First-principles data

At the DFT (PBE) level, ZnBe<sub>3</sub>O<sub>3</sub>Se [#6] (+1.5% uniaxial strain along [100], other dimensions held) shows a calculated smallest direct gap of 0.435 eV.
According to GFN1-xTB (tight binding), Bi<sub>3</sub>SbTe<sub>6</sub> [#160] (-0.5% biaxial strain in the (001) plane) has an energy relative to the unstrained cell of 0.287 meV/atom and a mean in-plane stress, positive in tension of -0.297 GPa.
At the DFT (PBEsol) level, TaNbC2 [R-3m] (-0.75% uniaxial strain along [1-100]) shows a mean transverse strain of 0.189 %.
At the DFT (r2SCAN) level, Sr₂RuSnO₆ [I4/m] (remark: doubtful: it includes the strain energy of another functional's geometry) shows a formation energy of -2.22 eV/atom.